Calculated properties

According to hybrid DFT (HSE06), the (10-10) surface of C14 Laves phase ScTc2 in P63/mmc (9.0 Å film) has an electronic DOS in a window of about ±0.2 eV centered on the Fermi energy of 0.451 states/eV per atom.